We ran r2SCAN meta-GGA on the Cu-Cl pair (Cu on Mo's site and Cl on Mo's site) in cubic Mo (Im-3m) (108-site supercell, 4.12 Å apart, on lattice sites 4.46 Å apart, sharing 3 host neighbours) and found that its V_rel(pair) − ΣV_rel(isolated defects) is 0.2 Å^3, its maximum displacement d_max of the host atoms is 0.09 Å, its partial charge on copper from Bader analysis is -0.38 e, its shortest Cu-Mo interatomic distance is 2.75 Å, its distance of the copper atom from its nominal lattice position is 0.01 Å and its partial charge on chlorine from Bader analysis is -0.79 e.
When the Cl-F pair (Cl off-centre on a vacant Ru site and F off-centre on a vacant Ru site) in hexagonal Ru (P63/mmc) (96-site supercell, 2.94 Å apart, on lattice sites 3.79 Å apart, sharing no host neighbours, Cl beside 3 Ru, F beside 3 Ru) is calculated with r2SCAN meta-GGA, the V_rel(pair) − ΣV_rel(isolated defects) is 0.1 Å^3, the maximum displacement d_max of the host atoms is 0.14 Å, the partial charge on chlorine from Bader analysis is -0.49 e, the shortest Cl-Ru interatomic distance is 2.28 Å, the distance of the chlorine atom from its nominal lattice position is 0.61 Å and the partial charge on fluorine from Bader analysis is -0.69 e.
When the Ir-H pair (Ir on Cu's site and interstitial H) in cubic Cu (Fm-3m) (108-site supercell, 1.69 Å apart, sharing 3 host neighbours, H beside 3 Cu) is calculated with r2SCAN meta-GGA, the V_rel(pair) − ΣV_rel(isolated defects) is 1.6 Å^3, the maximum displacement d_max of the host atoms is 0.15 Å, the partial charge on iridium from Bader analysis is -0.57 e, the shortest Ir-Cu interatomic distance is 2.54 Å, the distance of the iridium atom from its nominal lattice position is 0.06 Å and the partial charge on hydrogen from Bader analysis is -0.22 e.